Computed values

With r²SCAN+rVV10, we obtain for the reaction hexyne → C6H9* + H* (by C-H scission; hexyne = 3-hexyne) on bare W(110) (1.13 nm² cell) a q_Bader of the reacting W atom at the transition state of 0.47 e, a q_Bader of the reacting C atom at the transition state of -0.07 e and a q_Bader of the reacting H atom at the transition state of -0.21 e.

Calculations on the reaction HfCp(OMe)3 → Hf(C5H5)(OMe)2* + OMe* (HfCp(OMe)3 = (cyclopentadienyl)trimethoxohafnium) on a-WO3 surface (4.1 OH nm⁻²) representing the native oxide of tungsten (1.46 nm² cell) with r²SCAN+rVV10 (remark: one patch of a glass that a learned potential made; other bonds change too) yield a q_Bader of the reacting W atom at the transition state of 3.10 e and a q_Bader of the reacting Hf atom at the transition state of 2.54 e.